Calculated properties

At the MACE-MPA-0 (machine-learned potential) level, tetragonal MgSc2Ru intermetallic (P4/mmm) shows a B0 of 67 GPa.